Simulation summary

An O atom (bonded to 2 In and 2 Zn at 1.95 to 2.31 Å) in amorphous In-Ga-Zn-O (In:Ga:Zn = 2:1:2) (quenched, defect-free, sample ID 4) was studied in r2SCAN with semicore states (remark: such values missed their lab check; a learned potential made the glass), where its quadrupole coupling C_Q of ¹⁷O equals 3.41 MHz.